First-principles data

Formula  Space group  Case  Theory  Remark  Result
m-O$_2$Zr  -  As-for-O substitution, O site, CN = 4 (Zr), d$_{avg}$ = 2.21 Å, M = 0 μB (q = +3), 1 μB (q = +2), metastable at q = +2  DD-r²SCAN  it has rearranged away from the named sites; one charge is never the lowest (negative U); such values missed their lab check  Franck–Condon relaxation energy in charge state +3 after a vertical transition from charge state +2 0.97 eV; Huang–Rhys factor S for relaxation in charge state +3 from the geometry of charge state +2 20; effective phonon energy at charge +3, +3/+2 configuration coordinate 41 meV; effective phonon energy at charge +2, +3/+2 configuration coordinate 38 meV
amorphous SiO2 with 2.1 OSiMe3 and 2.1 OH per nm²  -  O atom (in C3H6O; bonded to C, and to Si of the surface) of reacted acetone (turned into C4H9O (with CH3 from the slab, on Si)), coverage 0.69 per nm²  r²SCAN+rVV10  one small patch, and a learned potential made the glass; the surface is metastable, as it has a lower form; other products may be lower  d_O-C 1.44 Å; adsorbate–substrate bond distance d(O–Si) 1.63 Å; height z (z = 0 at the top heavy atom of the adsorbate-free surface) -0.2 Å
CCHCH$_2$CHCCHCH$_2$CO_ads on platinum (111)  -  -  rev-vdW-DF2  this method missed its lab check  E$_f$ [CH$_4$(g)/H$_2$O(g)/H$_2$(g) reference] 7.43 eV
amorphous Ga2O3  -  O atom (bonded to 4 Ga; to 3 Ga without the defect; 3.07 Å from the defect) at an O vacancy with one H 2.5 Å away (charge -1; as H on metal; the missing O was bonded to 3 Ga; the metals nearest to the vacant site are Ga at 1.1 Å, Ga at 1.6 Å, Ga at 2.5 Å, Ga at 3.1 Å and Ga at 3.4 Å)  DFT (r2SCAN)  not checked against measurements; a learned potential made the glass; metals trap two of the electrons; without the cell's charged background, about 0.2 eV higher per unit of positive charge; with the core hole its sign may differ  O 1s XPS binding energy shift (initial-state approximation) referenced to the mean of all O sites in the defect-free film 0.57 eV; initial-state oxygen 1s core-electron binding energy minus that of the same atom without the defect 0.48 eV
vacancy-compensated Sr-doped Hf$_{0.5}$Zr$_{0.5}$O$_2$ (monoclinic, P21/c) with 3.12% Sr on cation sites and 1.56% vacancies on O sites  -  epitaxially strained to the (001) plane of the polar phase at -2% biaxial strain, in its own lowest-energy orientation, single Zr$_{16}$Hf$_{15}$SrO$_{63}$ SQS  HSE06 on r²SCAN+rVV10 geometries  not checked against measurements  energy difference from the polar Pca2_1 film, E − E$_{film}$(Pca2_1) -37.1 meV per formula unit
hexagonal BN  -  N–N complex (N$_{\mathrm{B}}$–N$_{\mathrm{B}}$), at the measured lattice, charge -1, spin 1/2, about C1 symmetry, nucleus: N with 3 N at 1.40 to 1.46 Å, part of the defect, 2.74 Å from the atom with the most spin  hybrid DFT (HSE06)  a lower, rearranged state exists  a$_{iso}$(¹⁴N) 9.33 MHz; nitrogen-14 anisotropic hyperfine parameter (A∥ − a)/2 0.41 MHz; C$_Q$(¹⁴N) -8.11 MHz; asymmetry of the EFG tensor 0.25; Voronoi spin population of the atom 0.007 electrons; s-projected spin magnetization within the atom's PAW sphere 0.002 electrons
C$_2$SiTi$_3$  P6$_3$/mmc  Ga-for-Si substitution  DFT (r2SCAN)  -  q$_{Bader}$(Ga) -0.77 e; local magnetic moment on Ga 0 μB; relaxation volume 2.8 Å^3; closest Ga-Ti contact 2.72 Å; closest Ga-Si contact 3.03 Å
β-Si3N4(0001) with 6.0 F and 6.0 NH per nm²  -  band of the Si-F stretch of F bonded to Si (mixed with the antisymmetric Si-N stretch of NH bonded to two Si; motion of the slab's own bonds; 9 modes per cell), 1.5 nm² cell  r²SCAN+rVV10  such values missed their lab check in r2SCAN+rVV10  mean harmonic wavenumber weighted by IR intensity 885 cm-1; harmonic band position after H → D exchange 887 cm-1